Calculated properties

DFT (r2SCAN) gives Cu5Au3Te (No. 129) a modulus of rigidity of 21 GPa and an elastic modulus (E) of 61 GPa.
r2SCAN+rVV10 predicts that K2Cd3Te4 (No. 15) has a modulus of rigidity of 9 GPa and an elastic modulus (E) of 23 GPa.
r2SCAN+rVV10 gives BaZn2Sb2 (No. 62) a modulus of rigidity of 25 GPa and an elastic modulus (E) of 64 GPa.
DFT (PBEsol) gives CsPt50 (No. 87) a modulus of rigidity of 55 GPa and an elastic modulus (E) of 153 GPa.
DFT (r2SCAN) predicts that AcSBr (No. 166) has a modulus of rigidity of 17 GPa and an elastic modulus (E) of 43 GPa.
DFT (r2SCAN) gives K4ZnO3 (P-1) a modulus of rigidity of 11 GPa and an elastic modulus (E) of 30 GPa.
DFT (r2SCAN) predicts that Ni5BeGe3 (P63/mcm) has a modulus of rigidity of 41 GPa and an elastic modulus (E) of 115 GPa.
DFT (r2SCAN) gives Mg2PBr (No. 33) a modulus of rigidity of 12 GPa and an elastic modulus (E) of 32 GPa.
DFT (r2SCAN) gives Ti9Si12Se2S (No. 119) a modulus of rigidity of 91 GPa and an elastic modulus (E) of 219 GPa.
DFT (r2SCAN) gives Pr5In2As4 (No. 139) a modulus of rigidity of 43 GPa and an elastic modulus (E) of 107 GPa.
r2SCAN+rVV10 predicts that BaAgTeF (P4/nmm) has a modulus of rigidity of 19 GPa and an elastic modulus (E) of 49 GPa.
DFT (r2SCAN) gives Y9Hf10N20 (P-1) a modulus of rigidity of 154 GPa and an elastic modulus (E) of 372 GPa.
DFT (r2SCAN) gives Mg6Hf13N19 (No. 148) a modulus of rigidity of 169 GPa and an elastic modulus (E) of 409 GPa.
DFT (r2SCAN) gives CdS2 (No. 58) a modulus of rigidity of 22 GPa and an elastic modulus (E) of 59 GPa.
DFT (r2SCAN) predicts that L12 HfAl3 (No. 221) has a modulus of rigidity of 74 GPa and an elastic modulus (E) of 182 GPa.
r2SCAN+rVV10 gives PdSeO4 (No. 15) a modulus of rigidity of 17 GPa and an elastic modulus (E) of 43 GPa.
r2SCAN+D4 predicts that Pt3Ag2B (Cmcm) has a modulus of rigidity of 38 GPa and an elastic modulus (E) of 108 GPa.
DFT (r2SCAN) gives Zn16Sn8Si8BiP31 (No. 1) a modulus of rigidity of 49 GPa and an elastic modulus (E) of 121 GPa.
r2SCAN+rVV10 predicts that CsPa3O2N4 (No. 14) has a modulus of rigidity of 53 GPa and an elastic modulus (E) of 140 GPa.
r2SCAN+rVV10 predicts that SrLaBiTe (No. 123) has a modulus of rigidity of 27 GPa and an elastic modulus (E) of 68 GPa.
r2SCAN+U gives CsCu3Co4Ge2O12 (No. 150) a modulus of rigidity of 43 GPa and an elastic modulus (E) of 112 GPa.
DFT (r2SCAN) gives NaMgZnBeScSe5 (No. 1) a modulus of rigidity of 33 GPa and an elastic modulus (E) of 82 GPa.
r2SCAN+rVV10 predicts that PdAg2 (No. 139) has a modulus of rigidity of 39 GPa and an elastic modulus (E) of 106 GPa.
r2SCAN+rVV10 predicts that LaCdAsSe (No. 156) has a modulus of rigidity of 20 GPa and an elastic modulus (E) of 54 GPa.